Computed values

MS1 predicts that a neutral vacant Sb site (site 2 of 5) in Sb10Se3 [#166] (supercell size: 52 atoms) has a density of states N(E) averaged over approximately E_F ± 0.4 eV of 0.240 states/eV per atom.
r2SCAN meta-GGA predicts that the (010) surface of Pt3Cu2In [Cmmm] (12.1 Å film) has a density of states N(E) averaged over approximately E_F ± 0.2 eV of 0.372 states/eV per atom.
r2SCAN meta-GGA gives TaPtCuZn [F-43m] a density of states N(E) averaged over approximately E_F ± 0.4 eV of 0.367 states/eV per atom.
DFT (PBEsol) gives a neutral Nb-on-Y antisite in YNbO4 (yttrium orthoniobate) [#13] (24-atom supercell, referenced to the pure elements) a formation energy E_f of 5.31 eV.
RS-DDH predicts that substitutional K on the Cs site in CsLi2H3O3 [#11] (1 out of 4) has a computed width of the largest electronic gap close to E_F of 8.016 eV and a computed occupied-unoccupied gap of 8.016 eV.
DFT (PBEsol) predicts that substitutional In on the Y site (next to 2 B and 4 Se) in Y5BSe4 [#87] (1 out of 15) has a density of states N(E) averaged over approximately E_F ± 0.4 eV of 0.377 states/eV per atom.
WC predicts that Rh3Zn2Sb (11-20) [#164] (6.5 Å slab) has a density of states N(E) averaged over approximately E_F ± 0.2 eV of 0.611 states/eV per atom.
DFT (PBEsol) predicts that Co4PtNi [#191] has a bulk modulus of 240 GPa.
DFT (PBEsol) predicts that CdInSbS (11-20) [#160] (4.4 Å slab) has an IP of 5.33 eV.
rVV10 gives a sheet of As2O3 (arsenious oxide) [#5] (number of layers: 2) an electron affinity (EA) of 2.58 eV.
r2SCAN meta-GGA predicts that Cs2CuAgCrTe4 [#8] has an average distance from Cu to its 6 nearest neighbors of 2.723 Å and an average distance from Ag to its 6 nearest neighbors of 2.766 Å.
HSE12s predicts that the (10-10) surface of PtCu2 [P-3m1] (4.6 Å film) has a computed VBM–CBM gap of 0.00 eV.
HSE06 hybrid DFT predicts that the (100) surface of Cs2RbI3 [Immm] (5.3 Å film) has a γ_surf of 0.13 J/m^2.
DFT-LDA gives a neutral Cd vacancy (site 2 of 2) in Mg2Cd2Zn3O7 [R3m] (42-atom cell) a total magnetization of the cell of 1.986 Bohr magnetons and a maximum site-projected spin moment of 0.459 Bohr magnetons.
DFT (PBEsol) gives a neutral F interstitial in RbNaPtF6 [#149] (supercell size: 27 atoms) a total magnetization of the cell of 1 Bohr magnetons and a maximum site-projected spin moment of 0.241 Bohr magnetons.
r2SCAN meta-GGA gives a neutral Ge-on-S antisite (site 3 of 4) in KLaGeS4 [P21] (28-atom cell) a mean outward relaxation of the nearest neighbours around the defect of -0.279 Å and a displacement d_max of the most displaced host atom of 0.482 Å.